Computed values

Ta,N-codoped polar orthorhombic Hf0.5Zr0.5O2 (Pca2₁) with Ta on 3.12% of cation sites and N on 1.56% of anion sites, zero pressure, single Zr16Hf15TaO63N SQS realization, uniform (no nucleation or domain walls) switching via Pbcm with through-plane O displacement past the cations by DFT-r2SCAN (remark: the same calculation in r2SCAN+rVV10 missed its lab check; real films switch at far lower fields) -> intrinsic coercive field from the path's steepest slope (forward) 17.0 MV/cm, intrinsic coercive field from the path's steepest slope (backward) 16.7 MV/cm
non-crystalline In–Ga–Zn oxide with [In]:[Ga]:[Zn] = 1:3:6, O atom (bonded to 2 Ga and 1 Zn; 3.93 Å from the defect) at an O vacancy holding one H (charge +1; as H on metal; the missing O was bonded to 2 Ga and 1 Zn; nearest metals Ga at 1.8 Å, Zn at 2.3 Å, Ga at 2.3 Å, Zn at 3.1 Å and Ga at 3.1 Å) by DFT-r2SCAN (remark: such values missed their lab check; a learned potential made the glass) -> quadrupole coupling C_Q of ¹⁷O 5.76 MHz, field-gradient asymmetry η 0.54
non-crystalline In–Ga–Zn oxide with [In]:[Ga]:[Zn] = 1:2:1, O atom (bonded to 1 In, 1 Ga and 1 Zn; 3.00 Å from the defect) at an O vacancy (charge +2; the missing O was bonded to 3 Ga; nearest metals Ga at 2.0 Å, Ga at 2.1 Å, Ga at 2.2 Å, Zn at 2.7 Å and Zn at 3.1 Å) by DFT-r2SCAN (remark: such values missed their lab check; a learned potential made the glass) -> quadrupole coupling C_Q of ¹⁷O 5.79 MHz, field-gradient asymmetry η 0.19
the reaction Al(iPr-amd)(CH3)* → Al(CH3)* + iPr-amd* on Al/Ni-terminated NiAl(110), iPr-amd: N,N'-diisopropylacetamidinate by RPBE//rev-vdW-DF2 (remark: DFT didn't follow the whole path) -> activation barrier from the adsorbed reactant 1.07 eV
non-crystalline In–Ga–Zn oxide with [In]:[Ga]:[Zn] = 10:1:1, O atom (neighbours In at 2.10 Å (which has 5 O), In at 2.15 Å (6 O), In at 2.19 Å (5 O), In at 2.32 Å (6 O)), pristine structure from quench run 2, 1 eV line broadening, absolute energy scale set by the measured peak of ZnO by r2SCAN with half a core hole (remark: not checked against measurements; a learned potential made the glass) -> peak cross-section of the O K-edge absorption (1st of 2 peaks) 1.33 Mb, peak cross-section of the O K-edge absorption (2nd of 2 peaks) 0.77 Mb
AlMe2Cl adsorbed on bare In0.5Ga0.5As(110), coverage 0.69 per nm², intact by ωB97M-V//r2SCAN+rVV10 (remark: the same calculation in r2SCAN+rVV10 missed its lab check; the alloy is an ordered stand-in) -> adsorption energy (against half a free [AlMe2Cl]2 molecule) -1.04 eV
gas-phase DEA reaction RuCl(CO)4 + e⁻ → Ru(CO)4 + Cl⁻ by B2GP-PLYP-D3(BJ)//ωB97X-D3(BJ) (remark: not checked against measurements) -> thermochemical threshold energy at 0 K -0.91 eV
OH-terminated amorphous SiO2 (4.1 OH nm⁻²), reaction O-[C4H12NSi]* + Zr(NMe2)4 → O-Zr(NMe2)3* + [C4H12NSi]NMe2 (Zr(NMe2)4 = tetrakis(dimethylamido)zirconium) at a full inhibitor layer of bis(dimethylamino)dimethylsilane (bound by SiMe2(NMe2)2 + H* → SiC4H12N* + C2H7N; 2.1 per nm²), 10 Pa gas pressure, 1.45 nm² cell by transition-state theory on optB88-vdW//r2SCAN+rVV10 (remark: not checked against measurements; an unconfirmed saddle; one patch of a glass that a learned potential made; the slab has a lower form; with estimated vibrations) -> log10 of the net rate per site in s⁻¹, ignoring competing reactions (150 °C) -17.5, log10 of the net rate per site in s⁻¹, ignoring competing reactions (250 °C) -15.1, log10 of the net rate per site in s⁻¹, ignoring competing reactions (350 °C) -13.5
the gas-phase dissociative ionization e⁻ + CHFI → CHI⁺ + F + 2 e⁻ by PBE0-D3(BJ)//ωB97X-D3(BJ) (remark: not checked against measurements) -> thermochemical threshold energy at 0 K 13.50 eV
bond scission in CHCC* to give CHC* and a carbon adatom on the Si-terminated PtSi(011) facet (axes ordered b < a < c) by r2SCAN+rVV10//rev-vdW-DF2 (remark: the same calculation in rev-vdW-DF2 missed its lab check; the surface itself rearranges) -> activation barrier from the adsorbed reactant 2.61 eV
clean cubic TaN(100) in a distorted geometry, surface Ta atom (bonded to 5 N, and to Si of the adsorbate; 0.5 Å below the adsorbate-free surface's top heavy atom; one of 2 alike) beside reacted Si2H6 (split into 2 × SiH3 (on Ta)), adsorption density 0.65 nm⁻² by r2SCAN ΔSCF on r2SCAN+rVV10 geometries (remark: its lab check passed, but had no case like this; the thin slab distorts; the surface is metastable, as it has a lower form; the slab is probably too thin, so it may be 0.4 eV off; other products may be lower) -> core-level Ta 4f7/2 binding-energy shift (relative to the substrate's own line) -0.42 eV, initial-state part of the Ta 4f7/2 shift (relative to the substrate's own line) -0.57 eV, final-state (screening) part of the Ta 4f7/2 shift (relative to the substrate's own line) 0.15 eV
O1 Zn1, Ag_Zn, net spin moment: 2 μB for charge +1, 1 μB for charge 0 by DFT-HSE06 (remark: from an extrapolated curve; such barriers missed their lab check, and real ones can be far lower) -> classical capture barrier from the configuration-coordinate curves (electron capture at charge +1) 1.16 eV